With DFT (r2SCAN), we obtain for orthorhombic Ti6AlSnO(010) surface (Pmn2_1) a surface energy per unit area of 1.74 J/m².